BEEF-vdW gives tetragonal Cu4ZrTe4 in I-42m a formation energy from the elements of -0.32 eV/atom. r2SCAN+D3(BJ) gives orthorhombic B2NP in Pmc2_1 a formation energy from the elements of -0.47 eV/atom.